At the r²SCAN level, Re3Ru intermetallic [Imm2, orthorhombic] shows a net magnetization of 0.0 μB per atom.